Calculated properties

CuGaS₂ in No. 156
functional: r2SCAN meta-GGA
remark: doubtful: the average over energy may be far from the value at the Fermi level itself, and can even change the other way
electronic DOS in a window of about ±0.2 eV centered on the Fermi energy: 0.094 states/eV per atom

NZr₂ in No. 136, under uniaxial strain of +2.4% in the [001] direction
functional: SCAN
electronic DOS in a window of about ±0.2 eV centered on the Fermi energy: 0.473 states/eV per atom

HfVO4 in I-4m2
functional: DFT (PBEsol)
electronic DOS in a window of about ±0.2 eV centered on the Fermi energy: 0.559 states/eV per atom
degree of spin polarisation around EF: 95.42 %
maximum site-projected spin moment: 0.986 μB

cubic MoC in Fm-3m
functional: AM05
electronic DOS in a window of about ±0.2 eV centered on the Fermi energy: 0.614 states/eV per atom
⟨vF⟩: 6.048 10⁵ m/s
arithmetic mean of the Voigt and Reuss shear moduli: 173.6 GPa
E_VRH: 449.4 GPa
c11: 750.3 GPa
c12: 171.8 GPa